Computed values

SrGa4 (I4/mmm)
functional: r²SCAN+rVV10
formation energy: -0.49 eV/atom

orthorhombic SrPtO3 (Cmcm)
functional: DFT-r2SCAN
formation energy: -1.72 eV/atom

rhombohedral TeO3 (R-3c)
functional: diffusion Monte Carlo on cohesion (with LDA's fixed nodes, against r²SCAN)
correction by diffusion Monte Carlo to the cohesive energy: -0.38 eV per atom

CsTaTe3 (Cmc21)
functional: DFT-r2SCAN
ratio of the density of states at the Fermi level to its mean on the emptier side: 0.46
mean density of states on the emptier side: 0.56 per eV per atom